| Formula | Case | Method | Remark | Energy of the impurity replacing Ge in the third atomic layer of TiGe2 with respect to the main interface site [eV] | Energy at the Ge site in bulk TiGe2 relative to the main interface site [eV] |
|---|---|---|---|---|---|
| Ge(001)/TiGe2(010) heterointerface with Si atoms occupying Ge sites | areal density 1.24 × 10¹⁴ cm⁻² | r²SCAN | the contact is strongly strained; an idealized interface; this method failed its lab check | 0.03 | 0.02 |